Calculated properties

ZrGd$_2$O$_5$ [#63] by r²SCAN and HSE06 -> frequency of the strongest IR mode 366 1/cm, absolute infrared intensity of the most intense band 2232 km/mol, total integrated IR intensity 8063 km/mol, largest ω$_{LO}$ among the polar modes 758 1/cm
CaF$_2$ [#62] by r2SCAN meta-GGA -> largest ω$_{LO}$ among the polar modes 511 1/cm; vs expt.: CaF2 (fluorite, Fm-3m): zone-centre LO phonon = 475 cm⁻¹ (298 K)